SrRhGeN (space group P4/nmm); DFT-r2SCAN; interband imaginary permittivity ε″ at 0.5 eV: 48; interband imaginary permittivity ε″ at 0.75 eV: 26; interband imaginary permittivity ε″ at 1 eV: 7.5; interband imaginary permittivity ε″ at 1.25 eV: 4.7; interband imaginary permittivity ε″ at 1.5 eV: 8.4; interband imaginary permittivity ε″ at 2 eV: 12
Cu₄IrSc₅ (space group P4/mmm, no. 123); DFT-r2SCAN; reflectivity for light of wavelength 450 nm: 30 %; reflectivity for light of wavelength 550 nm: 38 %; reflectivity for light of wavelength 633 nm: 49 %; reflectivity for light of wavelength 650 nm: 51 %
Rb3OI (space group P63/mmc); r2SCAN+rVV10; calculated E_g: 1.08 eV
AlZn₆Ag (space group P4/mmm, no. 123); DFT-r2SCAN; heat of formation: 0.02 eV atom⁻¹
Sn₂CdBeAs₄ (space group I4̄, no. 82); r2SCAN with spin–orbit coupling; electronic band gap at the r2SCAN+SOC level: 0.41 eV
Pt₂Rh₃Nb₃ (space group Pmmm, no. 47); DFT-r2SCAN; ε_1 at 633 nm: -3.9; imaginary permittivity ε″ at 633 nm: 39
MoFr₃S₄ (space group Pmmn, no. 59); r2SCAN+rVV10; Mo magnetic moment: 0.57 Bohr magnetons
Ru₂Mg₃La₃ (space group C2/m, no. 12); DFT-r2SCAN; worst-axis ρ_0λ: 26.7 ×10⁻¹⁶ Ω m²
C₄H₁₆B₁₀ (space group C2/c, no. 15); r2SCAN+rVV10; heat of formation: -0.17 eV atom⁻¹
Pt₄PdRh₃ (space group I4/mmm, no. 139); DFT-r2SCAN; K_0: 228 GPa
Tl2PbIn2Cl6 (space group C2/m); r2SCAN+rVV10; calculated minimum vertical gap between the valence and conduction bands: 2.17 eV; calculated band gap including spin-orbit coupling: 1.89 eV
ZnGe₂P (space group Pmm2, no. 25); DFT-r2SCAN; P 3p orbital occupancy per atom: 4.0; occupied P 3p band center relative to the Fermi level: -3.26 eV
h-lithium manganese borate; r2SCAN+U; principal component of the electric field gradient at the lithium site: -0.059 ×10²¹ V/m²; η_Q(Li): 0.69; absolute value of eQV_zz/h at the lithium nucleus: 0.057 MHz; max. NQR freq. (Li): 0.031 MHz; principal component of the electric field gradient at the manganese site: -2.14 ×10²¹ V/m²; η_Q(Mn): 0.67
RhSi (space group Pnma); DFT-r2SCAN; density of states at the Fermi level: 0.27 per eV per atom
Cu₂V (space group P6/mmm, no. 191); DFT-r2SCAN; interband imaginary permittivity ε″ at 3 eV: 14; interband imaginary permittivity ε″ at 5 eV: 7.4
Na4Sc3NpSe8 (space group R-3m); r2SCAN shifted to the HSE06 gap; refractive index extrapolated to infinite wavelength: 2.48; electronic part of the relative permittivity (ε_el): 6.14; RI at 589 nm: 2.78; birefringence in the long-wavelength limit: 0.314; Δn at 589 nm: 0.517; direct-transition absorption onset at α = 1 × 10⁴ cm⁻¹: 1.70 eV
La4Pd5Cu2 (space group P2/m); DFT-r2SCAN; G: 24.3 GPa; Young's modulus E: 66.3 GPa; Poisson's ratio: 0.37; mass per unit volume: 8.27 g cm⁻³; bulk modulus: 82.1 GPa; universal anisotropic index: 0.25
Ti5MnCo6 (space group Cmmm); DFT-r2SCAN; mean atoms-in-molecules (AIM) charge on Ti: 1.34 e; mean atoms-in-molecules (AIM) charge on Mn: 0.33 e; mean atoms-in-molecules (AIM) charge on Co: -1.17 e
Zr4AlSi (space group P4/mcc); DFT-r2SCAN; mean atoms-in-molecules (AIM) charge on Zr: 0.76 e; mean atoms-in-molecules (AIM) charge on Al: -1.32 e; mean atoms-in-molecules (AIM) charge on Si: -1.72 e
ThCs₂IBr₅ (space group I4mm, no. 107); r2SCAN+rVV10 shifted to the HSE06 gap; direct-transition absorption onset at α = 1 × 10⁴ cm⁻¹: 4.73 eV; calculated optical absorption onset relative to E_g: 0.11 eV; direct-transition absorption onset at α = 10 × 10⁴ cm⁻¹: 4.91 eV; coefficient of direct absorption for 589 nm light: 0.00 per μm; maximum theoretical PV efficiency for a 0.5-micrometer-thick absorber (direct absorption only): 0.0 %
MnBiBa₂O₆ (space group Fm3̄m, no. 225); r2SCAN+U; density of states at the Fermi energy including spin-orbit interaction: 0.08 per eV per atom
C₁₀H₁₀ClFN₂OS (space group P1̄, no. 2); DFT-HSE06; calculated E_g: 3.68 eV
BeCaPF (space group P4/nmm, no. 129); DFT-r2SCAN; hole effective mass in the ab plane: 0.34 m_0; hole effective mass along the c axis: 44 m_0
Ba₄NaGe₃S₁₀Cl (space group P6₃, no. 173); r2SCAN+rVV10; electron effective mass m*: 0.55 m_0